InAlSe2S (space group P61) | r²SCAN+rVV10 | density 4.32 g/cm³ | energy above competing phases 39 meV/atom | cohesive energy 3.86 eV/atom
Co6Ag3C (cobalt silver carbide) (space group Fmmm, orthorhombic) | r2SCAN meta-GGA (remark: the magnetic order is undecided) | net magnetic moment 1.09 μB per atom